crystal, symmetry, method, result, experiment
Ba2GaSe4, "P21/c, #14", DFT-r2SCAN, E_f -1.7 eV/atom, -
Ta2AlC MAX phase, P63/mmc, DFT-r2SCAN, E_f -0.6 eV/atom, -
PbAlO(BO3), Pnma, "PBE+D3, Reuss's bound, as under hydrostatic pressure", compression modulus 72 GPa, -
rock-salt LiCl, Fm-3m, r2SCAN+D3, static dielectric constant κ 11, "static permittivity 12 (NaCl type, infrared reflectivity oscillator fit)"